Crystal  Symmetry  Case  Theory  Remark  Result
Ti(0001)/zinc-blende BN(110) stack  -  -  r2SCAN+rVV10  -  shortest distance across 1.95 Å; interface dipole -0.698 eV
GaP(110)/AlGaN₂(100) [wurtzite (11-20)] stack, coincidence cell 2  -  -  r2SCAN+rVV10  -  work of separation 1.48 J/m²; shortest distance across 1.99 Å; interface dipole 0.628 eV
LiCl(100)/Sr₃SiO₅(100) stack  -  -  r2SCAN+rVV10  -  work of separation 0.912 J/m²; shortest distance across 1.82 Å; interface dipole 1.31 eV
rhombohedral Al₂O₃(011̄2) with a TbZn(110) overlayer  -  -  r2SCAN+rVV10 with HSE06 band edges  this method failed a lab check: a barrier's change between two metals on one substrate; 4f levels left out  electron barrier 3.19 eV; hole barrier 5.01 eV
Zr3Ru  P4/mmm  (110) surface  r2SCAN  -  surface energy 1.69 J/m2
La₂BiO₂(101)/cubic ZnS(110) stack  -  -  r2SCAN+rVV10  this method failed a lab check: work of separation  work of separation 0.682 J/m²
TeO₃(011̄2) on top of 4H SiC(112̄0)  -  -  r2SCAN+rVV10 with HSE06 band edges  -  valence offset (film less substrate) -1.86 eV; conduction offset (film less substrate) -1.86 eV
rhombohedral Al₂O₃(011̄2) with a tetragonal MoO₂(001) overlayer, coincidence cell 4  -  -  r2SCAN+rVV10 with HSE06 band edges  this method failed a lab check: a barrier's change between two metals on one substrate  electron barrier 4.60 eV; hole barrier 3.60 eV
As₂O₅(100) on top of Mg₃NF₃(100)  -  -  r2SCAN+rVV10 with HSE06 band edges  -  valence offset (film less substrate) -2.63 eV; conduction offset (film less substrate) -4.32 eV
Hf₂OsZn  P4/mmm  -  r2SCAN  -  volume 17.3 Å³/atom
tetragonal GeO₂(100) with a Ti₂AlN(101̄0) overlayer  -  -  r2SCAN+rVV10 with HSE06 band edges  this method failed a lab check: a barrier's change between two metals on one substrate  electron barrier -0.134 eV; hole barrier 3.88 eV
YH₂(111)/CaF₂(111) stack  -  -  r2SCAN+rVV10  this method failed a lab check: work of separation  work of separation 1.22 J/m²